Crystal  Space group  Method  Re(ε) at 633 nm  Absorptive part ε2 of the complex permittivity for 633 nm light
Pt₃As₂  Ibam, orthorhombic  DFT (r2SCAN)  -4.5  21
Mn₂CoZn  P4mm, tetragonal  DFT (r2SCAN)  3.2  29
Sr₄Ag₅Zn₂  P2/m, monoclinic  DFT (r2SCAN)  -11  12
Ba₃Ni₄In₄  I4̄3m, cubic  DFT (r2SCAN)  -4.0  17
HfNiPtGa  F4̄3m, cubic  DFT (r2SCAN)  5.8  12
Ta₄AlGeC₂  P6̄m2, hexagonal  DFT (r2SCAN)  -2.1  17
LaMg₂Bi₂  Cmcm, orthorhombic  r2SCAN+rVV10  6.5  24
HfNb₂Ga₂  P4/mbm, tetragonal  DFT (r2SCAN)  4.6  17
PdPt3Au  C2/m  DFT (r2SCAN)  -22  16
BaMgSn₆  P4/mmm, tetragonal  DFT (r2SCAN)  -3.3  20
SrPdSi  P2₁/c, monoclinic  DFT (r2SCAN)  -3.5  16
Nb₄AuC₂Sb  P6̄m2, hexagonal  DFT (r2SCAN)  -1.2  22
YMgZn₃  Cmcm, orthorhombic  DFT (r2SCAN)  -11  17
fluorite-type NbH₂  -  DFT (r2SCAN)  -0.46  14
Pd₂Au₅Ga  Pbam, orthorhombic  DFT (r2SCAN)  -8.0  13
La3Co2Si2N3  I4/mmm  DFT (r2SCAN)  8.2  9.8
MgRh₂Ga₂  P4/mbm, tetragonal  DFT (r2SCAN)  -1.3  17
ZrTiAg₄  P4/mmm, tetragonal  DFT (r2SCAN)  -2.0  20
Sc₃RuC₄  C2/m, monoclinic  DFT (r2SCAN)  8.6  15
Ba₂In₂Bi₂P  C2/m, monoclinic  r2SCAN+rVV10  1.6  9.7
Rh₇Pt₃  C2/m, monoclinic  DFT (r2SCAN)  -34  29
Ni2PtSb  P4/mmm  DFT (r2SCAN)  -7.5  27
Pt₆Sn₂B  C2/m, monoclinic  DFT (r2SCAN)  6.6  23
SrAt₃  P2₁/m, monoclinic  r2SCAN+rVV10  1.0  0.48
Ba₂YPd₃Sb₄  P4̄m2, tetragonal  r2SCAN+rVV10  5.8  9.1
CaVMnP₂  I4̄m2, tetragonal  DFT (r2SCAN)  7.1  12
BaPt₂Cd₄  P4₂/mnm, tetragonal  DFT (r2SCAN)  -9.4  18
Au₅In₆  C2/m, monoclinic  DFT (r2SCAN)  -23  18
Ca₂Rh₄PdAs₃  P4̄m2, tetragonal  DFT (r2SCAN)  -6.1  16
Ta3WMn4  Pmmm  DFT (r2SCAN)  20  35
SrLa₃Rh₈  R3m, rhombohedral  DFT (r2SCAN)  -10  22
ScZr₃Rh₄  Pmmm, orthorhombic  DFT (r2SCAN)  -2.7  11